First-principles data

wurtzite BeO in P63mc, Sb on Be's site; HSE06 (remark: a charge may not be stable; the host's gap may be too narrow); transition level above valence band (-2/-3) 7.61 eV; transition level below conduction band (-2/-3) 1.96 eV
α-SnO, chromium interstitial defect; DD-RSH-CAM (remark: an unsure finite-size correction; a lower state may be missing; less sure for a partly filled d or f shell; the host's gap may be too wide; this method missed its lab check); transition level above valence band (+1/0) 0.40 eV; transition level below conduction band (+1/0) 0.10 eV
an extra Ga atom in amorphous silicon oxycarbide with 9% C and no H, mean over cells' lowest sites; HSE06 on r2SCAN geometries (remark: not checked against measurements; the glass is a bond-switching model; charge or spin leaves the guest in some cells); transition level above valence band (+3/+2) 0.59 eV; transition level above valence band (+2/+1) 0.83 eV
cubic C in Fd3̄m, complex of a germanium substitutional and a single vacancy, net spin 1 μB at charge -1 and 0 μB at charge -2; DD-r2SCAN; transition level above valence band (-1/-2) 2.87 eV; transition level below conduction band (-1/-2) 2.72 eV
HfO2 in Pca21, interstitial Al; DD-RSH-CAM (remark: a lower state may be missing; this method missed its lab check); transition level above valence band (+3/+1) 5.41 eV; transition level below conduction band (+3/+1) 1.69 eV; transition level above valence band (+1/-1) 5.77 eV; transition level below conduction band (+1/-1) 1.34 eV
wurtzite GaN in P6₃mc, molybdenum incorporated on the gallium sublattice; G₀W₀@r2SCAN + r2SCAN relaxation energies (remark: less sure for a partly filled d or f shell; an unsure finite-size correction; the host's gap may be too narrow; not converged with the cell's size; not checked against measurements); transition level above valence band (+3/+2) 1.03 eV
tetragonal perovskite BaTiO₃, copper incorporated on the barium sublattice; DD-RSH-CAM (remark: the perfect host is probably unstable at 0 K; less sure for a partly filled d or f shell; this method missed its lab check); transition level above valence band (+1/0) 0.76 eV; transition level below conduction band (+1/0) 3.60 eV; transition level above valence band (0/-1) 3.95 eV; transition level below conduction band (0/-1) 0.41 eV
ZnInGaO4 in R3m, B on O's site, on the 3a site with 3 Ga neighbours at a mean 1.91 Å; DD-RSH-CAM (remark: a lower state may be missing; an unsure finite-size correction; the host's gap may be too wide); transition level above valence band (+5/+3) 2.41 eV; transition level below conduction band (+5/+3) 2.06 eV
Cl on Sb's site in free-standing monolayer antimonene (buckled honeycomb); dielectric-dependent range-separated hybrid r2SCAN (remark: the same atoms are lower as another defect; a charge is only barely stable; such values missed their lab check); transition level above valence band (+1/0) 0.05 eV; transition level below conduction band (+1/0) 2.48 eV; transition level relative to the vacuum level (+1/0) -5.58 eV
GaAl7N8 in Cm, Bi on Ga's site, an ordered alloy; G₀W₀@r2SCAN + r2SCAN relaxation energies (remark: spin-orbit coupling matters here, and is left out; an unsure finite-size correction; the host's gap may be too narrow; not converged with the cell's size; not checked against measurements); transition level above valence band (+2/+1) 2.08 eV
cubic ZnSe, carbon incorporated on the zinc sublattice; G₀W₀@r2SCAN + r2SCAN relaxation energies (remark: the host's gap may be too narrow; not converged with the cell's size; not checked against measurements); transition level above valence band (+2/+1) 1.00 eV; transition level above valence band (+1/0) 1.44 eV; transition level above valence band (0/-1) 2.23 eV
Pd atom occupying the N lattice site of a freestanding h-BN single layer; rev-vdW-DF2 (remark: such values missed their lab check); transition level above valence band (+1/0) 1.54 eV; transition level relative to the vacuum level (+1/0) -4.43 eV; transition level above valence band (0/-1) 3.94 eV; transition level relative to the vacuum level (0/-1) -2.03 eV
an extra Sn atom in organosilicate glass (SiCOH) with CH2 as a quarter of its bridges, mean over cells' lowest sites; HSE06 on r2SCAN geometries (remark: not checked against measurements; the glass is a bond-switching model); transition level above valence band (+2/+1) 1.90 eV; transition level above valence band (+1/0) 2.68 eV
cubic SrTiO₃ in Pm3̄m, tungsten interstitial defect; r2SCAN with HSE06 band edges (remark: a lower state may be missing; spin-orbit coupling matters here, and is left out; less sure for a partly filled d or f shell; the host's gap is unsure); transition level above valence band (+5/+4) 2.71 eV; transition level below conduction band (+5/+4) 0.62 eV; transition level above valence band (+4/+1) 2.88 eV; transition level below conduction band (+4/+1) 0.45 eV; transition level above valence band (+1/0) 3.05 eV; transition level below conduction band (+1/0) 0.28 eV
substrate-free 1L 2H-MoSe₂ with one H adatom; r2SCAN+rVV10 (remark: the same atoms are lower as another defect; such values missed their lab check); transition level above valence band (+1/0) 0.70 eV; transition level below conduction band (+1/0) 0.87 eV; transition level relative to the vacuum level (+1/0) -4.88 eV; transition level above valence band (0/-1) 1.53 eV; transition level below conduction band (0/-1) 0.04 eV; transition level relative to the vacuum level (0/-1) -4.05 eV
a vacancy of Se beside a vacancy of Se across the layer in free-standing monolayer 1T-PtSe2; r2SCAN+rVV10 (remark: an unsure charge correction; such values missed their lab check); transition level above valence band (+2/+1) -0.60 eV; transition level below conduction band (+2/+1) 2.17 eV; transition level relative to the vacuum level (+2/+1) -6.55 eV
B-Ta2O5 in C2/c, interstitial Ru; DD-RSH-CAM (remark: a lower state may be missing; less sure for a partly filled d or f shell; a charge may not be stable; this method missed its lab check); transition level above valence band (+2/+1) 4.89 eV; transition level below conduction band (+2/+1) 0.76 eV; transition level above valence band (+1/0) 4.91 eV; transition level below conduction band (+1/0) 0.74 eV
diamond cubic Si in Fd3̄m, complex of an iron interstitial defect and a hydrogen interstitial defect, net spin 2 μB at charge +1 and 3 μB at charge 0, in a metastable form at charge +1; DD-r2SCAN; transition level above valence band (+1/0) 0.20 eV; transition level below conduction band (+1/0) 0.95 eV
zinc-blende SiGe, mercury incorporated on the silicon sublattice, an ordered alloy, net spin 1 μB at charge -1 and 0 μB at charge -2; HISS (remark: this method missed its lab check); transition level above valence band (-1/-2) 0.77 eV; transition level below conduction band (-1/-2) 0.58 eV
4H-SiC, cobalt interstitial defect, in its lowest form at each charge; r2SCAN (remark: not checked against measurements); transition level above valence band (+1/-1) 1.28 eV; pressure coefficient of the transition level's height above the valence band (+1/-1) 0 meV/GPa; pressure coefficient of the transition level's depth below the conduction band (+1/-1) 2 meV/GPa
vacancy of S beside a vacancy of S across the layer in free-standing monolayer GeS (puckered); r2SCAN+rVV10 (remark: such values missed their lab check); transition level above valence band (+1/0) 0.17 eV; transition level below conduction band (+1/0) 1.81 eV; transition level relative to the vacuum level (+1/0) -5.17 eV; transition level above valence band (0/-1) 1.54 eV; transition level below conduction band (0/-1) 0.44 eV; transition level relative to the vacuum level (0/-1) -3.79 eV
one excess Rh atom in hydrogenated a-SiN at 20 at.% H, mean over cells' lowest sites; r2SCAN+rVV10 on r2SCAN geometries (remark: not checked against measurements; the glass is a bond-switching model); transition level above valence band (+1/-1) 1.82 eV
alpha-Al₂O₃, cobalt incorporated on the aluminum sublattice, in its lowest form at each charge; HSE06 (remark: not checked against measurements); transition level above valence band (0/-1) 3.23 eV; pressure coefficient of the transition level's height above the valence band (0/-1) 37 meV/GPa; pressure coefficient of the transition level's depth below the conduction band (0/-1) 15 meV/GPa
HfZrO4 in P-1, interstitial Ta, an ordered alloy; r2SCAN with HSE06 band edges (remark: a lower state may be missing; spin-orbit coupling matters here, and is left out; less sure for a partly filled d or f shell; an unsure finite-size correction; the host's gap may be too narrow); transition level above valence band (+5/+4) 2.12 eV; transition level below conduction band (+5/+4) 3.26 eV; transition level above valence band (+4/+3) 2.95 eV; transition level below conduction band (+4/+3) 2.43 eV
c-In₂O₃, rhodium incorporated on the indium sublattice, in its lowest form at each charge; r2SCAN (remark: not checked against measurements); transition level above valence band (+2/+1) 0.13 eV; pressure coefficient of the transition level's height above the valence band (+2/+1) -13 meV/GPa; pressure coefficient of the transition level's depth below the conduction band (+2/+1) 46 meV/GPa
Cl_ad on free-standing ML InSe; dielectric-dependent range-separated hybrid r2SCAN (remark: such values missed their lab check); transition level above valence band (+1/0) 1.75 eV; transition level below conduction band (+1/0) 1.43 eV; transition level relative to the vacuum level (+1/0) -5.20 eV
free-standing GaTe monolayer with C at the Te site; dielectric-dependent range-separated hybrid r2SCAN (remark: the defect holds the carrier little better than the perfect sheet does; a charge is only barely stable; such values missed their lab check); transition level above valence band (+1/0) 0.20 eV; transition level below conduction band (+1/0) 2.63 eV; transition level relative to the vacuum level (+1/0) -5.89 eV
1T-HfS₂, boron interstitial defect; HSE06 + a hydrogenic model with r2SCAN's band mass (remark: a lower state may be missing; the guest may have taken a host atom's site; not converged with the cell's size; this method missed its lab check); transition level above valence band (+3/+2) 1.62 eV; transition level below conduction band (+3/+2) 0.21 eV
c-BP, sodium incorporated on the boron sublattice; HSE06 (remark: a charge may not be stable); transition level above valence band (+2/+1) 0.05 eV; transition level below conduction band (+2/+1) 1.91 eV; transition level above valence band (-1/-2) 1.78 eV; transition level below conduction band (-1/-2) 0.18 eV
oxygen interstitial (O_i) in a-In-Ga-Zn-O with In:Ga:Zn = 2:3:1, at a site where it rests at charge 0 as a peroxide ion, with O bonded to In at 2.12 Å, In at 2.19 Å, and O bonded to Ga at 2.00 Å, Ga at 2.03 Å; HSE06 (remark: a learned potential made the glass; not checked against measurements, and a related check on crystals missed; one site in one model); transition level above valence band (0/-2) 1.53 eV
cubic Y₂O₃ in Ia3̄, strontium incorporated on the yttrium sublattice, on the 8a site with 6 O neighbours at a mean 2.28 Å; DD-RSH-CAM (remark: a lower state may be missing; the carriers may be the host's own; a charge may not be stable; the host's gap may be too wide; this method missed its lab check); transition level above valence band (+1/0) 1.12 eV; transition level below conduction band (+1/0) 5.97 eV
ScAl7N8 in Cm, W on Sc's site, an ordered alloy; HSE06 (remark: spin-orbit coupling matters here, and is left out; less sure for a partly filled d or f shell; the host's gap may be too narrow); transition level above valence band (+3/+2) 1.95 eV; transition level below conduction band (+3/+2) 3.42 eV; transition level above valence band (+2/+1) 2.57 eV; transition level below conduction band (+2/+1) 2.81 eV; transition level above valence band (+1/0) 4.15 eV; transition level below conduction band (+1/0) 1.22 eV